Calculated properties

compound & symmetry & theory & result \\
\hline
rhombohedral CdCl$_6$Pt & R$\bar{3}$ & SevenNet-l3i5 (machine-learned potential) & second-order elastic constant C$_{44}$ 11.56 GPa; Poisson's ratio (Hill) 0.328; polycrystalline longitudinal elastic wave velocity v$_l$ 3.116 km/s; transverse sound velocity v$_t$ of the polycrystalline aggregate 1.575 km/s; Debye temperature Θ$_D$ from the average sound velocity 183.7 K \\
tetragonal Fe$_6$PdPt & P4/mmm & EAM (force field) & second-order elastic constant C$_{44}$ 82.72 GPa \\